DFT results

Formula	Symmetry	Functional	Remark	BaSnO3–CaSnO3 mixing energy (Pm-3m endmembers as reference) [meV per atom]
Sn2CaBaO6	Fm-3m, #225	PBEsol	doubtful: the cell and its end members may not have kept one structure	8.016